Formula & Symmetry & Functional & Largest atom-resolved magnetic moment [μB] & Saturation magnetization [T] & abs(P(E$_F$)) [%] & FM stabilisation energy against the most favourable competing order [meV per magnetic atom] \\
\hline
HfMnPb & P4/nmm, no. 129 & r2SCAN & 3.58 & 0.00 & 0.00 & -189.2 \\